Calculated properties

* Ga4N3P [No. 8]: DFT-r2SCAN Ga-site bond distance averaged over the first neighbor shell 2.012 angstrom